luzonite Ga3AlAs4 (P-43m), interstitial Mo, an ordered alloy
functional: r²SCAN
nearest-neighbor Mo-Ga distance (charge state +2): 2.59 Å
nearest-neighbor Mo-Ga distance (charge state +1): 2.59 Å
nearest-neighbor Mo-Ga distance (charge state 0): 2.54 Å

tetragonal ordered Ga$_{0.5}$Al$_{0.5}$Sb (P-4m2), interstitial Mo atom, chemically ordered alloy
functional: DD-RSH-CAM
nearest-neighbor Mo-Ga distance (charge state +2): 2.71 Å
nearest-neighbor Mo-Al distance (charge state +1): 2.69 Å
nearest-neighbor Mo-Ga distance (charge state 0): 2.63 Å